DFT results

With DFT-r2SCAN, we obtain for Cs₂O₁₀Sc₂Sn₃ (space group C2/m, No. 12) a ΔEf of -2.43 eV atom⁻¹. Calculations on hexagonal InNi₂ with DFT-PBE yield a ΔEf of -0.02 eV atom⁻¹. With DFT-r2SCAN, we obtain for CsSnF3 (space group Pnma) a ΔEf of -2.70 eV atom⁻¹. Calculations on sulfur dichloride (space group P2₁, No. 4) with r²SCAN+rVV10 yield a ΔEf of -0.25 eV atom⁻¹. Calculations on Ba₂Nb₃O₁₀Rb (space group Cmcm, No. 63) with DFT-r2SCAN yield a ΔEf of -3.05 eV atom⁻¹. Calculations on BrIN₂Sr₄ (space group R3̄m, No. 166) with r²SCAN+rVV10 yield a ΔEf of -1.46 eV atom⁻¹. Calculations on Ga₂MgMn₆Sn₄ (space group Amm2, No. 38) with DFT-r2SCAN yield a ΔEf of -0.11 eV atom⁻¹. With DFT-r2SCAN, we obtain for F₆K₂MgPd (space group P4/mmm, No. 123) a ΔEf of -2.83 eV atom⁻¹. With r²SCAN+U, we obtain for F₆MnPb (space group Fm3̄m, No. 225) a ΔEf of -2.45 eV atom⁻¹. With DFT-PBE, we obtain for cesium platinide (space group P6₃/mmc, No. 194) (spin polarization neglected) a ΔEf of 0.01 eV atom⁻¹. Calculations on Cu2Cd3Se4 (space group P-42m) with r²SCAN+rVV10 yield a ΔEf of -0.43 eV atom⁻¹. Calculations on Hf4N5 (space group I4/m) with DFT-r2SCAN yield a ΔEf of -1.85 eV atom⁻¹.